We ran DFT (r2SCAN) on an In atom (bonded to 6 O; 3.84 Å from the defect) at an O vacancy holding two H (charge 0; as two H on metals; the missing O was bonded to 1 In, 1 Ga and 1 Zn; nearest metals Ga at 1.8 Å, Zn at 1.9 Å, In at 2.2 Å, Ga at 3.2 Å and Ga at 3.5 Å) in amorphous phase of In-Ga-Zn-O with 3:2:1 cation stoichiometry (remark: not checked against measurements; a learned potential made the glass; with the core hole its sign may differ) and found that its initial-state ΔBE(In 1s) vs. the In mean in the defect-free film is -0.01 eV and its initial-state In 1s core-level shift (CLS) from the same atom's binding energy in the pristine structure is -0.03 eV.

We ran DFT (r2SCAN) on an In atom (bonded to 6 O; 3.80 Å from the defect) at an O vacancy (charge +2; the missing O was bonded to 2 In and 1 Zn; nearest metals In at 2.4 Å, Zn at 2.5 Å, In at 2.6 Å, In at 3.3 Å and In at 3.6 Å) in amorphous phase of In-Ga-Zn-O with 10:1:1 cation stoichiometry (remark: not checked against measurements; a learned potential made the glass; the structure isn't a minimum in HSE06; includes a lasting rearrangement of the glass; without the cell's charged background, about 0.2 eV higher per unit of positive charge; with the core hole its sign may differ) and found that its initial-state ΔBE(In 1s) vs. the In mean in the defect-free film is -0.15 eV and its initial-state In 1s core-level shift (CLS) from the same atom's binding energy in the pristine structure is 0.29 eV.